Calculated properties

At the r²SCAN+rVV10 level, the reaction Si-H + H2S → Si-SH + H2 of one molecule with one Si-H bond in amorphous hydrogenated silicon carbide (a-SiC:H) containing 42 at.% hydrogen (Si40C44H60 model) (at one 1.51 Å bond picked as typical, with the attacked Si bonded to 1 H and 3 C, and the leaving H to 1 Si, with the molecule beside it, before it reacts) (remark: the glass is a bond-switching model) shows a distance from the attacked Si to the leaving H of 1.51 Å, a distance from the attacked Si to the molecule's S of 4.94 Å, a distance from the molecule's S to the transferred H of 1.34 Å and a distance from the leaving H to the transferred H of 4.84 Å. According to r²SCAN+rVV10, the reaction Si-H + HBr → Si-Br + H2 of one molecule with one Si-H bond in a-Si:H with 10 at.% H (H12Si108 model) (at one 1.5 Å bond picked as typical, with the attacked Si bonded to H at 1.50, Si at 2.33, Si at 2.35 and Si at 2.48 Å, and the leaving H to 1 Si, with the molecule beside it, before it reacts) (remark: a learned potential made the glass) has a distance from the attacked Si to the leaving H of 1.56 Å, a distance from the attacked Si to the molecule's Br of 3.19 Å, a distance from the molecule's Br to the transferred H of 1.53 Å and a distance from the leaving H to the transferred H of 1.19 Å.